Computed values

the aqueous oxidation of the Ge-Si bond of Ge(OSiH3)3-SiH3 (a cluster model of SiGe under its native oxide) by H2O2, 3 further explicit waters, etchant at 1 mol/L, multistep oxidation by ωB97M-V/C-PCM//B3LYP-D4 (remark: this method missed its lab check) → free energy of the pre-reaction complex with respect to the isolated reactants at 25 °C 28.3 kJ mol⁻¹, Gibbs free energy of the first intermediate (bond intact) relative to the separated reactants at 25 °C 78.2 kJ mol⁻¹, free energy of the second transition state (Ge–Si bond breaking) relative to the isolated reactants at 25 °C 87.5 kJ mol⁻¹, ΔG(INT2) vs. separated reactants (bond broken, site left vacant, 25 °C) 6.8 kJ mol⁻¹, Gibbs energy of the third transition state relative to the separated reactants (Ge-O forms, O-O breaks and H transfer, 25 °C) 58.5 kJ/mol, G_rel of the product complex (25 °C, reference: infinitely separated reactants) -417.1 kJ mol⁻¹
the aqueous cleavage of the Zr-O bond of Zr(OH)3-OZr(OH)3 (a cluster model of ZrO2) by HO2⁻ (keeping its O-O bond), 3 further explicit waters, etchant at 1 mol/L, a path on which the metal first binds the new group by ωB97M-V/C-PCM//B3LYP-D4 (remark: this method missed its lab check; includes the metal's uptake of water; the metal may hold too few waters; forms with a further bridge, which can be much lower, were left out) → free energy of the pre-reaction complex with respect to the isolated reactants at 25 °C -100.4 kJ mol⁻¹, relative free energy ΔG of IM1 at 25 °C (bond still intact, new ligand other than water at the metal centre, separated reactants taken as zero) -132.3 kJ mol⁻¹, relative free energy of the second transition structure (H transfer) at 25 °C, with the sum of the isolated reactants set to zero -129.0 kJ mol⁻¹, Gibbs free energy of the second intermediate (bond intact, new non-water ligand on the metal) relative to the separated reactants at 25 °C -153.8 kJ mol⁻¹, relative Gibbs energy of TS3 at 25 °C (Zr-O bond formation and H transfer, separated reactants = 0) -123.4 kJ mol⁻¹, relative Gibbs energy of IM3 (bond unbroken, new non-aqua ligand on the metal center, separated reactants = 0, 25 °C) -160.5 kJ mol⁻¹
the aqueous cleavage of the Si-N bond of SiF3-NHSiH3 (a cluster model of silicon nitride) by HF with H3O⁺, 3 further explicit waters, etchant at 1 mol/L, its parts already together, associative path by DLPNO-CCSD(T)/CBS//B3LYP-D4 plus ωB97M-V/SMD solvation (remark: this method missed its lab check) → free energy of the pre-reaction complex with respect to the isolated reactants at 25 °C 28.0 kJ mol⁻¹, relative Gibbs energy of intermediate 1 (adduct, 25 °C, separated reactants = 0) 28.4 kJ mol⁻¹, Gibbs energy ΔG of the 2nd intermediate (addition complex) relative to the infinitely separated reactants at 25 °C -29.9 kJ mol⁻¹
breaking of the Y-O bond in a cluster model of Y2O3, Y(OH)F(H2O)-OY(OH)2(H2O), on reaction with F⁻ in the aqueous phase, 3 additional explicit waters, etchant concentration 1 mol/L, via initial coordination of the entering group to the metal by ωB97M-V/C-PCM//B3LYP-D4 (remark: this method missed its lab check; includes the metal's uptake of water; the metal may hold too few waters; forms with a further bridge, which can be much lower, were left out) → free energy of the pre-reaction complex with respect to the isolated reactants at 25 °C -72.0 kJ mol⁻¹, Gibbs free energy change at 25 °C from the separated reactants to transition state 1 (Y-F bond-forming step) -69.1 kJ mol⁻¹, Gibbs free energy of the intermediate (bond intact, new non-water ligand on the metal) relative to the separated reactants at 25 °C -153.4 kJ mol⁻¹, free energy of the second transition state (Y–O bond breaking) relative to the isolated reactants at 25 °C -95.1 kJ mol⁻¹, G_rel of the product complex (25 °C, reference: infinitely separated reactants) -89.3 kJ mol⁻¹
H3PO4-facilitated reaction of water with Si(SiH3)F2-SiH3 (a silicon cluster model) that breaks the Si–Si bond in aqueous solution, microsolvated by 3 extra waters, 1 mol/L etchant, associative route by PBE0-D3(BJ)/SMD//B3LYP-D4 (remark: this method missed its lab check) → free energy of the pre-reaction complex with respect to the isolated reactants at 25 °C 16.4 kJ mol⁻¹, Gibbs energy of activation for TS1 measured from the separated reactants (Si-O formation and H transfer, 25 °C) 55.9 kJ mol⁻¹, Gibbs free energy of the intermediate (adduct) relative to the separated reactants at 25 °C 36.3 kJ mol⁻¹, TS2 free energy relative to the sum of the isolated reactants (Si-Si breaking, transfer of 2 H, T = 25 °C) 84.8 kJ mol⁻¹, G_rel of the product complex (25 °C, reference: infinitely separated reactants) -77.9 kJ mol⁻¹
HF-mediated Si–N bond cleavage in the Si(NH2)F2-N(SiH3)2 cluster model of SiN_x in water, microsolvated by 3 extra waters, 1 mol/L etchant, associative route by r²SCAN-D4/SMD//B3LYP-D4 (remark: this method missed its lab check) → free energy of the pre-reaction complex with respect to the isolated reactants at 25 °C 26.8 kJ mol⁻¹, free energy of activation from the separated reactants to the first transition state at 25 °C (Si–F bond formation with 4 hydrogen transfers) 30.8 kJ mol⁻¹, relative Gibbs energy of intermediate 1 (adduct, 25 °C, separated reactants = 0) -36.0 kJ mol⁻¹, ΔG of TS2 vs. separated reactants (Si–O formation, 25 °C) -25.3 kJ mol⁻¹, Gibbs energy ΔG of the 2nd intermediate (addition complex) relative to the infinitely separated reactants at 25 °C -49.3 kJ mol⁻¹, Gibbs free energy change at 25 °C from the separated reactants to the third transition state (3 H transfers) -26.5 kJ mol⁻¹
aqueous cleavage of the Si-O bond of Si(CH3)2(OSi(CH3)3)-OSi(CH3)3 by acid hydrolysis with H3O⁺, direct mechanism with no adduct intermediate, 3 additional explicit waters, etchant concentration 1 mol/L by r²SCAN-D4/SMD//B3LYP-D4 (remark: this method missed its lab check; probably too high, as the hydronium must stay beside the bond) → free energy of the pre-reaction complex with respect to the isolated reactants at 25 °C 21.7 kJ mol⁻¹, G_rel of the product complex (25 °C, reference: infinitely separated reactants) 33.7 kJ mol⁻¹
aqueous cleavage of the Si-N bond of Si(OSi(OH)3)(OH)2-NHSiH3 (a cluster model of nitride with silica on it) by HF2⁻, microsolvated by 3 extra waters, 1 mol/L etchant, associative route by PBE0-D3(BJ)/SMD//B3LYP-D4 (remark: this method missed its lab check) → free energy of the pre-reaction complex with respect to the isolated reactants at 25 °C 0.2 kJ mol⁻¹, Gibbs free energy change at 25 °C from the separated reactants to transition state 1 (Si-F bond-forming step) 41.4 kJ mol⁻¹, relative Gibbs energy of intermediate 1 (adduct, 25 °C, separated reactants = 0) 18.8 kJ mol⁻¹, G(TS2, 2 H transfers) − G(separated reactants) at 25 °C 37.8 kJ mol⁻¹, Gibbs energy ΔG of the 2nd intermediate (addition complex) relative to the infinitely separated reactants at 25 °C -13.5 kJ mol⁻¹, Gibbs free energy of TS3 (Si-N bond cleavage) relative to the separated reactants at 25 °C 0.1 kJ mol⁻¹